r²SCAN on r²SCAN+rVV10 geometries gives silicon substituted on the hafnium site at the 180° domain wall on (100) in ferroelectric Pca2_1 Hf₀.₅Zr₀.₅O₂ (with the tetragonal pattern kept and the polar layers in register, cations ordered in planes that alternate along c, charge 0, defect at (0, 0, 0) of the non-polar parent's cell, one defect per 51 Å² of wall, wall moving with oxygen staying in its cation tetrahedron) (remark: not checked against measurements; depends on the cell's width) a barrier for the same area of wall without the defect of 0.292 eV.

r²SCAN+rVV10 gives the reaction Cu* + CH3COOH(g) → Cu vacancy holding 1 H + Cu(CH3COO)(g) at a top Cu atom (originally bonded to 1 O) on unpassivated Cu₂O(111) surface (1.24 nm² cell) (remark: this method missed its lab check on which materials etch; its electronic state is in doubt) an overall reaction energy per atom removed of 2.41 eV.

HSE06 on r²SCAN geometries predicts that an O atom (bonded to 3 In and 1 Zn; to 2 In and 1 Zn without the defect; 3.01 Å from the defect) at an O vacancy holding one H (charge +1; as H on metal; the missing O was bonded to 2 In and 1 Zn; nearest metals In at 2.0 Å, Zn at 2.1 Å, In at 2.2 Å, In at 3.1 Å and Zn at 3.7 Å) in amorphous In-Zn oxide (In:Zn = 1:1) (remark: such values missed their lab check; a learned potential made the glass) has a quadrupole coupling C_Q of ¹⁷O of 1.47 MHz.

HISS predicts that the N_O defect in amorphous InGaZnO₄ with a low mass density of 5.53 g cm⁻³ (at an O site originally bonded to Ga at 1.87 Å, In at 2.11 Å, In at 2.24 Å, In at 2.42 Å) (remark: a learned potential made the glass; not checked against measurements, and a related check on crystals missed; a single hole may be bound too weakly; one site in one model) has a transition level below conduction band (0/-1) of 1.40 eV and a transition level above valence band (0/-1) of 1.90 eV.